First-principles data

Compound  Symmetry  Functional  Theoretical VBM–CBM gap [eV]
La2 Y3  R3̄m  HSE12  0.0